Computed values

An N atom (bonded to C and Mo; one of 2 alike) of intact adsorbed Mo(NtBu)2(NMe2)2 on a-SiO₂ with F coverage of 4.1 nm⁻² (coverage 0.69 per nm²) was studied in HSE06 ΔSCF on r2SCAN+rVV10 geometries (remark: its lab check passed, but had no case like this; one small patch, and a learned potential made the glass; the surface is metastable, as it has a lower form), where its core-level N 1s binding energy (from the vacuum level of the adsorbate-free surface, calibrated to one measured line) equals 403.30 eV.
the TS2 structure on the Al–N cleavage pathway of Al(NH₂)₂(NH₃)-NHAl(NH₂)₂(NH₃) (a molecular model of AlN) reacting with H₃PO₄ in water (3 further explicit waters, etchant at 1 mol/L, a path on which the metal first binds the new group; at this point: Al-N breaks) was studied in B3LYP-D4/C-PCM, where its Al-N distance (bond to the leaving group) equals 3.082 Å and its magnitude of the imaginary frequency equals 100 cm-1.
Within r2SCAN+rVV10//rev-vdW-DF2, the decomposition AlH(CH₃)Cl* → AlHCl* + CH₃* on CuAl(001) in its η2 phase (Al/Cu-terminated, axes b < c < a) (remark: the same calculation in rev-vdW-DF2 missed its lab check) is found to have an activation barrier from the adsorbed reactant of 0.93 eV and an energy of the transition state relative to the gas-phase reactant of -1.35 eV.
An ordered monolayer of the phosphonic acid C7H9O3P (R-PO(OH)2 → RPO3H* + ½ H2, R = benzyl) on adsorbate-free Ir(111) surface was studied in BEEF-vdW on rev-vdW-DF2 geometries (remark: not checked against measurements; a thicker slab probably binds a little more strongly; a small difference, which magnifies errors), where its reaction energy per added molecule (on going from 3.93 to 4.49 per nm², negative if favourable) equals 1.1 eV and its reaction energy per added molecule (on going from 4.49 to 5.24 per nm², negative if favourable) equals 1.0 eV.
a (110) superlattice of perovskite SrTiO3 and SrSnO3 (1 and 1 cation planes in turn, stress-free, space group P21, pseudocubic axes a ≤ b) was studied in LDA (remark: the same calculation in PBEsol on the r2SCAN+rVV10 structure missed its lab check), where its optical permittivity along a equals 4.87, its optical permittivity along b equals 4.91 and its optical permittivity along c equals 4.83.
CF₂ adsorbed on a bare TaC(100) slab (coverage 0.78 per nm², reacted: split into CF (on C and Ta) and F (on Ta), 1 C-F bond opened) was studied in r2SCAN+rVV10 (remark: this method missed its lab check; other products may be lower), where its reactive adsorption energy from the gas (negative if exothermic) equals -4.05 eV.
Within RPBE, an isolated Nb adatom at the A step of stepped Ru(0001) (square microfacet) is found to have an energy at the step's foot relative to the terrace of -1.013 eV.
H₂O₂/HCl oxidation of the Ge-H bond in the germanium cluster model Ge(GeH₃)₃-H, in water (3 further explicit waters, etchant at 1 mol/L, its parts already together, one-step oxidation) was studied in LC-ωPBE-D3(BJ)/SMD//B3LYP-D4 (remark: this method missed its lab check; ωB97M-V's barriers for Ge and SiGe are far above those from measured etch rates), where its Gibbs energy barrier at 25 °C (largest rise from the reactants or any minimum reached first) equals 142.1 kJ/mol and its log10 of the Eyring rate per bond in s⁻¹ (25 °C, 1 mol/L of preassociated etchant) equals -12.1.
Within r2SCAN, a Ga atom (with a share of the trapped electrons; neighbours O at 1.85, 1.89 and 2.01 Å; nearest metal Ga at 2.41 Å; 2.44 Å from the defect) at interstitial H (charge -1; as a hydroxyl; nearest metals Ga at 2.4 Å, Ga at 2.5 Å, Ga at 2.6 Å, Ga at 3.1 Å and Ga at 3.2 Å) in amorphous Ga-Zn-O with Ga:Zn = 5:1 (remark: a learned potential made the glass; metals trap two of the electrons; includes a lasting rearrangement of the glass) is found to have a gain of s electrons in the atom's sphere (relative to the same atom without the defect) of 0.15.
An O atom (bonded to 1 In, 1 Ga and 1 Zn; 3.25 Å from the defect) at an O vacancy holding two H (charge 0; as one H on metal and a hydroxyl; the missing O was bonded to 2 In and 1 Ga; nearest metals Ga at 1.9 Å, In at 2.3 Å, In at 2.5 Å, Zn at 3.2 Å and Zn at 3.8 Å) in amorphous InGaZnO_x (In/Ga/Zn molar ratio 5/1/6) was studied in HSE06 on r2SCAN geometries (remark: such values missed their lab check; a learned potential made the glass; it may ionize in a larger cell), where its quadrupole coupling C_Q of ¹⁷O equals 4.09 MHz.
Sn_P in 3C-GaP (charge +1, spin 1, about C3v symmetry, nucleus: P with 4 Ga at 2.34 to 2.38 Å, 3.88 Å from the atom with the most spin, mean of 6 alike) was studied in DD-PBE0 on HSE06 geometries (remark: the ground state is unsure; the isotropic part lacks core polarization), where its isotropic ³¹P hyperfine coupling a equals 17.1 MHz and its axial ³¹P hyperfine coupling b (A∥ = a + 2b) equals 12.7 MHz.
Pd diffusing by the vacancy mechanism in cubic ScAl (space group Pm-3m) (on Sc's site, paired with a vacancy of Sc) was studied in r2SCAN (remark: not checked against measurements; may not be converged with the cell's size), where its solute-vacancy binding energy (positive if they attract) equals 0.09 eV.